Simulation summary

r²SCAN predicts that RhCu7 (#225) has a mean Bader basin volume (Rh) of 15.4 Å³ and a mean Bader basin volume (Cu) of 11.3 Å³. r²SCAN predicts that Zr2RhCu (Amm2) has a states at the Fermi level per eV per atom of its element (Zr 4d) of 1.13, a states at the Fermi level per eV per atom of its element (Rh 4d) of 0.32 and a states at the Fermi level per eV per atom of its element (Cu 3d) of 0.16. r²SCAN+rVV10 shifted to the HSE06 gap predicts that C12H12N2O5 (#2) has an onset of direct absorption at 1 per μm of 3.63 eV, a computed onset above band gap of 0.14 eV, an onset of direct absorption at 10 per μm of 3.64 eV, a direct absorption at 589 nm of 0.00 per μm and an efficiency of an ideal solar cell 0.5 μm thick by direct absorption of 0.8 %. HSE gives La2FeSbO7 (#74) a computed least direct gap of 3.67 eV and a computed band gap with spin-orbit coupling of 3.42 eV. r²SCAN gives Y2FeAlC (#123) an absorption of a small sphere in water (400 to 700 nm) of 14 μm²/μm³ and an absorption of a small sphere in water (700 to 1350 nm) of 6.6 μm²/μm³. r²SCAN + SOC gives Ca3SeF3 (#148) a valence spin splitting of 0.00 meV, a valence spin splitting coefficient α of 0.00 eV Å, a conduction spin splitting of 0.00 meV and a conduction spin splitting coefficient α of 0.00 eV Å. r²SCAN predicts that CaPdAs (P63/mmc) has a colour CIELAB (L*) of 70, a colour CIELAB (a*) of -3, a colour CIELAB (b*) of 4 and a colour CIELAB (C*) of 5. r²SCAN predicts that Li2TaNbO6 (P4mm) has a mean electron effective mass of 0.54 electron masses.